Computed values

We ran RPBE on the bcc Mo Σ19 (116)[1-10] symmetric tilt grain boundary containing B (one solute atom per 0.61 nm²) (remark: only its sign in r2SCAN was checked against measurements) and found that its Rice-Wang change in the work of separation per solute atom (negative if embrittling) (solute at its most stable site on either fracture surface) is 0.35 eV. When scission of surface-bound CCH2CHCH(O)CHC into surface-bound CHCH(O)CHC and CH2C on Ru(0001) is calculated with harmonic transition-state theory on RPBE//rev-vdW-DF2, the log10 of the forward rate constant in s⁻¹ (200 °C) is 5.2, the log10 of the forward rate constant in s⁻¹ (300 °C) is 6.6, the log10 of the forward rate constant in s⁻¹ (400 °C) is 7.6 and the log10 of the backward rate constant in s⁻¹ (300 °C, per site at unit coverages) is 5.8. When the Σ33 [1-10] symmetrical tilt boundary on the (554) plane in b.c.c. tantalum is calculated with DFT-r2SCAN, the radius of the largest interstitial hole, to the nearest nucleus is 2.13 Å. When Li4Ba3Sb4 (space group Immm) (r2SCAN structure, axes a < b < c) is calculated with PBEsol + Boltzmann transport with a constant mean free path (remark: the same calculation in r2SCAN missed its lab check; without dispersion, so weakly bound layers or chains may lie too far apart; it has a gap, or nearly one, in some functional, so may be no metal; a component's sign depends on the scattering that is assumed; so anisotropic that a polycrystal's value can lie far from the mean), the ordinary weak-field Hall coefficient at 295 K (negative if electron-like) (field along a) is 80.3 ×10⁻¹⁰ m³/C, the ordinary weak-field Hall coefficient at 295 K (negative if electron-like) (field along b) is 308 ×10⁻¹⁰ m³/C, the ordinary weak-field Hall coefficient at 295 K (negative if electron-like) (field along c) is 39.5 ×10⁻¹⁰ m³/C and the ordinary weak-field Hall coefficient at 295 K (negative if electron-like) (averaged over directions) is 143 ×10⁻¹⁰ m³/C. When the wet-etch step in which aqueous HF2⁻ breaks the Ge-Si bond of Ge(OSiH3)(SiH3)2-SiH3 (cluster model for SiGe with native oxide on top) (3 further explicit waters, etchant at 1 mol/L, associative path) is calculated with r²SCAN-D4/SMD//B3LYP-D4 (remark: this method missed its lab check), the Gibbs energy of the reactant complex relative to the separated reactants (25 °C) is 27.6 kJ/mol, the Gibbs energy of the first transition state relative to the separated reactants (Ge-F forms and 2 H transfers, 25 °C) is 32.3 kJ/mol, the Gibbs energy of the intermediate relative to the separated reactants (adduct, 25 °C) is 33.5 kJ/mol, the Gibbs energy of the second transition state relative to the separated reactants (Ge-F forms, Ge-Si breaks and 2 H transfers, 25 °C) is 142.2 kJ/mol and the Gibbs energy of the product complex relative to the separated reactants (25 °C) is -3.5 kJ/mol. We ran optB88-vdW//r²SCAN+rVV10 on the reaction Hf(NMe2)4 → Hf(NMe2)3* + NMe2* (Hf(NMe2)4 = tetrakis(dimethylamido)hafnium) at a full inhibitor layer of hexamethyldisilazane (bound by SiMe3(NHSiMe3) → Si2C6H18N* + ½ H2; 2.0 per nm²) on bare W(110) slab (1.48 nm² cell) (remark: not checked against measurements; from a constrained structure, not a true saddle; the inhibitors move aside, over an unknown barrier) and found that its transition-state energy (relative to the separated reactants) is 2.58 eV, its activation barrier (from the adsorbed state) is 3.37 eV and its shift of the transition-state energy by the inhibitor (inhibited less uninhibited surface, each at its best site) is 5.55 eV. We ran DFT (LDA) on polar o-ZrO2 with 6.25% of the cations replaced by Y and 1.56% of the O sites left vacant as compensation ((001) film at +1% biaxial strain, one quasi-random Zr30Y2O63 cell, lowest unconstrained path found for polarization reversal in 32 formula units) (remark: not checked against measurements) and found that its switching barrier is 24.9 meV per formula unit. When gaseous GaMe(vinyl) (name: methyl(vinyl)gallium) is calculated with ωB97M-V without VV10//ωB97X-D3(BJ), the dipole moment is 0.51 D.